[a mean-field microkinetic model on r²SCAN+rVV10//rev-vdW-DF2 (worse than guessing on published processes)] thermal ALD of NiSi2 on Si-terminated NiSi2(111) from Ni(Me-amd)2, then SiH3CH3, doses: 10 Pa for 2 s then 100 Pa for 10 s, with 5 s purges, Me-amd: N,N'-dimethylacetamidinate (remark: this model missed its lab check; growth from the precursor alone may be false; the precursor already loosens a ligand as it lands; the model has no sink for the precursor's carbon, so any that stays limits growth; saturation is unsure, as dense layers rebuild the surface; no growth of NiSi2, with solid C favoured; that may be false, as this functional puts deposition too far uphill; not yet steady): net Ni growth per cycle (200 °C) = 0.034 atoms/nm², net Si growth per cycle (200 °C) = 0.017 atoms/nm²
[a mean-field microkinetic model on RPBE//rev-vdW-DF2 (worse than guessing on published processes)] thermally activated (plasma-free) ALD of NiSi on NiSi(111) exposing both Ni and Si, half-cycles in the order Ni(PF3)4, Si3H8, doses: 10 Pa for 2 s then 100 Pa for 10 s, with 5 s purges (remark: this model missed its lab check; no growth of NiSi; that may be false, as this functional puts deposition too far uphill): net Ni growth per cycle (300 °C) = 0.00 atoms/nm², net Si growth per cycle (300 °C) = 0.00 atoms/nm², net Ni growth per cycle (400 °C) = 0.00 atoms/nm², net Si growth per cycle (400 °C) = 0.00 atoms/nm²
[a mean-field microkinetic model on rev-vdW-DF2 (worse than guessing on published processes)] thermal ALD of Ni2Si on Ni-terminated δ-Ni2Si(100) (axes b < a < c) from NiCp(NO), then SiH3N(CH3)2, doses: 10 Pa for 2 s then 100 Pa for 10 s, with 5 s purges (remark: this model missed its lab check; the precursor already loosens a ligand as it lands; the model has no sink for the precursor's carbon, so any that stays limits growth; saturation is unsure, as dense layers rebuild the surface; no growth of Ni2Si, with solid Si3N4 favoured; that may be false, as this functional puts deposition too far uphill): net Ni growth per cycle (100 °C) = 0.00 atoms/nm², net Si growth per cycle (100 °C) = 0.00 atoms/nm²